MACE-MPA-0 (machine-learned potential) run on Mg3Zn4S5Se2 (space group R3m) finished: heat of formation = -0.99 eV atom⁻¹
hybrid DFT (HSE06) run on c-zirconium(IV) nitride (space group I-43d), +1% isotropic strain within the (001) plane finished: calculated energy gap = 1.48 eV; vs experiment: unstrained Zr3N4 (cubic Th3P4 type, I-43d): band gap 1.6 eV (direct; spectroscopy combined with theory, soft X-ray spectroscopy)
DFT (PBEsol) run on NaCd2InSe2S2 (space group Fmm2) finished: volume = 27.2 Å³ per atom
DFT (PBEsol) run on monoclinic ordered MgTe0.25S0.75 (space group Cm) finished: εs = 7.4